Simulation summary

crystal; symmetry; method; shear modulus (Hill average) [GPa]; Young's modulus (Hill average) [GPa]; energy relative to the P3m1 structure [meV/atom]; Poisson's ratio (Hill average); Vickers hardness (empirical estimate) [GPa]
wurtzite Si0.5Ge0.5; P6_3mc, No. 186; GFN1-xTB (tight binding); 37.98; 97.60; 14.54; 0.285; 5.735